Simulation summary

Crystal  Space group  Case  Method  Remark  Result
C  Fd-3m  Zn on C's site, charge -2  DFT-r2SCAN  -  Zn-C bond length (4 nearest C atoms) 1.79 Å; Zn–C bond-stretching force constant (4 nearest C neighbours) 22.3 eV/Å²
hydroxylated (1̄11) face of monoclinic-phase HfO₂ bearing 2.3 terminal and 2.3 bridging OH groups per square nanometer  -  surface Hf atom (bonded to 6 O, and to F of the adsorbate; 1.9 Å below the adsorbate-free surface's top heavy atom) beside intact adsorbed hexafluoroacetylacetone (enol), adsorbate coverage of 0.76 per nm²  PBEsol ΔSCF on r²SCAN+rVV10 geometries  its lab check passed, but had no case like this; its calibration, in a metal, may not carry over; at best metastable, as a reacted form is lower; a bond of the surface opens; less sure for a transition metal in a compound  Hf 4f7/2 XPS peak position on a binding-energy scale zeroed at the adsorbate-free surface's vacuum level and calibrated with one measured line 21.19 eV
an isolated pair of neutral V and Sr atoms  -  lowest electronic state found, relative to the separate atoms  scalar-relativistic MP2  not checked against measurements  two-body interaction energy at 1.6 Å separation 9.355 eV; two-body interaction energy at 2.4 Å separation 0.672 eV
one As atom filling a single Ni vacancy 1.4 Å beneath the Al-terminated (100) facet of NiAl  -  -  RPBE on rescaled rev-vdW-DF2 geometries  the same calculation in rev-vdW-DF2 missed its lab check on pure metals; the clean slab may be magnetic; metastable, as the impurity lies over 1 eV lower away from the site  ΔE for host + AsH₃(g) → host with As replacing one Ni + 3/2 H₂(g) + Ni(s, ferromagnetic) 1.96 eV
isolated neutral Mg–Rb diatomic system  -  most stable electronic state found, E = 0 for the dissociated atoms  scalar-relativistic Hartree-Fock  not checked against measurements  two-body interaction energy at 1.8 Å separation 8.610 eV; two-body interaction energy at 2 Å separation 5.548 eV; two-body interaction energy at 2.2 Å separation 3.793 eV; two-body interaction energy at 2.4 Å separation 2.679 eV; two-body interaction energy at 2.6 Å separation 1.874 eV; two-body interaction energy at 2.8 Å separation 1.270 eV
gas-phase reaction MgCl(SMe) → MgCl + SMe  -  -  ωB97M-V//PBE0-D3(BJ)  not checked against measurements  bond dissociation enthalpy (BDE) at 298 K 311.8 kJ mol⁻¹; Gibbs energy change on reaction at 298 K and 1 bar 272 kJ mol⁻¹; Gibbs energy change on reaction at 500 K and 1 bar 242 kJ mol⁻¹; Gibbs energy change on reaction at 700 K and 1 bar 213 kJ mol⁻¹
the reaction Al(C2H5)3* → Al(C2H5)2* + C2H5* on Al-terminated RuAl(100) precovered with 4.7 C2H5 per nm²  -  1.07 nm² cell  optB88-vdW//rev-vdW-DF2  the same calculation in rev-vdW-DF2 missed its lab check on clean surfaces' barriers; the barrier may be too high, as the path starts above the reactants' lowest state; the layer rearranges into a higher form than its reference, and a lower one may exist; it binds differently on the clean surface  transition-state energy relative to that on the clean surface, both referenced to the gas phase 1.70 eV
amorphous InGaZnO₄ generated with a cooling rate of 3 K/ps  -  Zn atom (bonded to 4 O; 3.17 Å from the defect) at an O vacancy (charge +2; the missing O was bonded to 2 Ga and 1 Zn; nearest metals Ga at 1.9 Å, Ga at 2.0 Å, Zn at 2.7 Å, Zn at 2.8 Å and Zn at 3.2 Å)  HSE06 on r²SCAN geometries  such values missed their lab check; a learned potential made the glass  ⁶⁷Zn NMR quadrupolar coupling parameter C_Q -18.9 MHz
Ti2N  P42/mnm  Ag on Ti's site  optB86b-vdW on r²SCAN geometries  not checked against measurements  heat of solution of silver (references: bulk Ag and bulk Ti) 4.12 eV
Re2C  P63/mmc  r2SCAN structure  r²SCAN + Boltzmann transport with a constant relaxation time  this method missed its lab check on Hall coefficients for a constant mean free path; so anisotropic that a polycrystal's value can lie far from the mean  initial slope dρ_H/dB of the ordinary Hall resistivity for B ∥ a at 295 K (negative if electron-like) 0.828 ×10⁻¹⁰ m³/C; low-field ordinary Hall coeff. (295 K, B ∥ c, n-type negative) -2.07 ×10⁻¹⁰ m³/C; ordinary Hall effect (OHE) coefficient averaged over orientations at 295 K (weak field, negative for electrons) -0.138 ×10⁻¹⁰ m³/C
Rh_4 cluster on the clean W-terminated WC(0001) surface  -  before reaction with the surface  RPBE  the same calculation in r2SCAN+rVV10 missed its lab check; a larger cell may hold a lower, longer shape  energy of the heaped or upright form less the flat-lying form 2.84 eV
Co(iPr-amd) adsorbed on Co/Si-terminated CoSi2(110)  -  iPr-amd: N,N'-diisopropylacetamidinate  RPBE//rev-vdW-DF2  the same calculation in rev-vdW-DF2 missed its lab check  E_f (vs. Co(s), CH₄(g), NH₃(g), H₂(g)) 7.59 eV